Simulation summary

* Bi2Mg4O9 [P-3c1], point defect O_i: r²SCAN with HSE06 band edges charge-state transition level (2+/1+) referenced to the VBM 0.64 eV, charge-state transition level (2+/1+) under the CBM 2.21 eV, charge-state transition level (1+/0) referenced to the VBM 1.29 eV, charge-state transition level (1+/0) under the CBM 1.56 eV
* (101)-oriented BaGe2P2 surface [P4_2mc], Ba2Ge termination above BaP4, from the bulk band edges: r2SCAN ionization potential (IP) 3.55 eV